First-principles data

Formula	Space group	Theory	KR (300 K, r2SCAN+U) [GPa]
MgNiSiO4	Imma	r2SCAN+U, Reuss's bound at 300 K	199.3